Calculated properties

Crystal & System & Functional & Remark & Result \\
\hline
AlEt3 adsorbed on aminated monoclinic HfO2(001), with 3.8 bridging NH2 and 3.8 bridging OH per nm² & coverage 0.95 per nm², intact & HSE06-D3//r2SCAN+rVV10 & not checked against measurements; counts from the monomer, though the vapour can be largely dimers; the surface is metastable, as it has a lower form & ΔE_ads (negative means binding) -1.96 eV \\
Ir(EtCp)(chd) adsorbed on Ir(111) precovered with 3.7 NH per nm² & 1.61 nm² cell, chd: 1,3-cyclohexadiene & RPBE//rev-vdW-DF2 & the same calculation in rev-vdW-DF2 missed its lab check on clean surfaces; the layer has a lower arrangement that the search missed; the search may have missed a lower arrangement of the layer & binding energy to the surface (negative if bound) 0.25 eV \\
atomic I adsorbed on Ru/Si-terminated CsCl-type RuSi(110) precovered with 3.1 PF3 per nm² & 0.97 nm² cell & optB88-vdW//rev-vdW-DF2 & the same calculation in rev-vdW-DF2 missed its lab check on clean surfaces & binding energy to the surface (negative if bound) -2.61 eV; shift in adsorption energy vs. the clean surface (positive if weaker) 0.06 eV \\
SiH3Cl adsorbed on Si-terminated MnP-type RhSi(011) (axes b < a < c) precovered with 4.4 CH2CHCH2 per nm² & 1.58 nm² cell & rev-vdW-DF2 & this method missed its lab check on clean surfaces; an adsorbed state may be short-lived & binding energy to the surface (negative if bound) -0.33 eV \\
N2 adsorbed on Ru(0001) precovered with 1.3 dmbd per nm² & 1.59 nm² cell, dmbd: 2,3-dimethylbutadiene & RPBE//rev-vdW-DF2 & the same calculation in rev-vdW-DF2 missed its lab check on clean surfaces & binding energy to the surface (negative if bound) -0.27 eV \\
SiH3(NiPr2) on fluorinated anatase TiO2(101) (5.2 terminal and 5.2 bridging F per nm²) & coverage 0.86 per nm², intact & RPBE-D3//r2SCAN+rVV10 & not checked against measurements; the gap nearly closes, so it's sensitive to the cell and method & ΔE_ads (negative means binding) -0.84 eV \\
O3 on Rh(100) & - & r2SCAN+rVV10//rev-vdW-DF2 & the same calculation in rev-vdW-DF2 missed its lab check; a stray imaginary mode, so a lower structure may lie near; some starts fell apart, so it may be short-lived & binding energy to the surface (negative if bound) -3.60 eV; energy of formation from H2O(g) and H2(g) 5.66 eV \\
AlH2(iPr-amd) adsorbed on Al-terminated Ni2Al3(10-11) & iPr-amd: N,N'-diisopropylacetamidinate & optB88-vdW//rev-vdW-DF2 & the same calculation in rev-vdW-DF2 missed its lab check & binding energy to the surface (negative if bound) -2.27 eV; E_f (vs. Al(s), CH4(g), NH3(g), H2(g)) 3.67 eV \\
CH3CH2I adsorbed on Mo(110) precovered with 2.3 (EtCp) per nm² & 1.75 nm² cell & rev-vdW-DF2 & this method missed its lab check on clean surfaces & binding energy to the surface (negative if bound) -0.77 eV \\
H2O adsorbed on the (100) facet of NiAl with Al as the terminating layer & - & optB88-vdW//rev-vdW-DF2 & the same calculation in rev-vdW-DF2 missed its lab check & binding energy to the surface (negative if bound) -0.87 eV \\
SiH3CH3 adsorbate on tetragonal WSi2(112) (Si termination) precovered with CH3 at 4.8 nm⁻² & 1.24 nm² cell & r2SCAN+rVV10//rev-vdW-DF2 & the same calculation in rev-vdW-DF2 missed its lab check on clean surfaces & binding energy to the surface (negative if bound) -0.23 eV; shift in adsorption energy vs. the clean surface (positive if weaker) 0.08 eV \\
SiH2I2 adsorbed on Si(100)-(2×1), with one NH2 and one H on each dimer, and every NH2 on the same side of the row & coverage 0.85 per nm², intact & RPBE-D3//r2SCAN+rVV10 & not checked against measurements; at best metastable, as a reacted form is lower in r2SCAN+rVV10 & ΔE_ads (negative means binding) -0.49 eV \\
RuO4 adsorbed on GaN(0001), with NH2 on three in four of the top Ga atoms and NH3 on the rest & coverage 0.95 per nm², intact & rev-vdW-DF2//r2SCAN+rVV10 & not checked against measurements; the gap nearly closes, so it's sensitive to the cell and method; the slab has an unscreened polarization field & ΔE_ads (negative means binding) -0.35 eV \\
adsorbed N(CH3)3 on the Al-terminated ZrAl3(110) slab in the D0₂₃ structure & - & optB88-vdW//rev-vdW-DF2 & the same calculation in rev-vdW-DF2 missed its lab check & binding energy to the surface (negative if bound) -1.20 eV; formation energy referenced to gas-phase CH4, NH3 and H2 1.42 eV \\
SiH3N(CH3)2* on Si-terminated Mo3Si(110) precovered by PF3* at 3.7 nm⁻² & 1.35 nm² cell & optB88-vdW//rev-vdW-DF2 & the same calculation in rev-vdW-DF2 missed its lab check on clean surfaces; the layer rearranges into a higher form than its reference, and a lower one may exist & binding energy to the surface (negative if bound) -1.33 eV; shift in adsorption energy vs. the clean surface (positive if weaker) 0.77 eV \\
SiH4 adsorbed on Ni/Si-terminated NiSi(111) precovered with 8.6 CO per nm² & 1.16 nm² cell & optB88-vdW//rev-vdW-DF2 & the same calculation in rev-vdW-DF2 missed its lab check on clean surfaces; the surface itself rearranges & binding energy to the surface (negative if bound) -0.37 eV; shift in adsorption energy vs. the clean surface (positive if weaker) -0.06 eV \\